Computed values

With r²SCAN, we obtain for TiWSi4 (space group Amm2) an electronic DOS in a window of about ±0.2 eV centered on the Fermi energy of 0.488 states/eV per atom.